DFT results

According to DFT (r2SCAN), an O atom (neighbours Ga at 1.81 Å (which has 3 O), In at 2.10 Å (6 O), In at 2.25 Å (6 O); 2.85 Å from the defect) at an O vacancy (charge +1; the missing O was bonded to 1 Ga and 3 Zn; nearest metals Ga at 1.8 Å, Zn at 2.1 Å, Zn at 2.2 Å, Zn at 2.2 Å and In at 2.9 Å) in amorphous In-Ga-Zn oxide (In:Ga:Zn = 1:1:2) (remark: not checked against measurements; a learned potential made the glass; it may ionize in a larger cell; this form is never the stable one in HSE06) has a ¹⁷O a_iso of -45.7 MHz, a smallest-magnitude principal value of the ¹⁷O hyperfine tensor of -34.2 MHz, a principal ¹⁷O HFCC (middle in magnitude) of -34.9 MHz and a ¹⁷O hyperfine coupling A_zz (largest-magnitude principal value) of -68.0 MHz.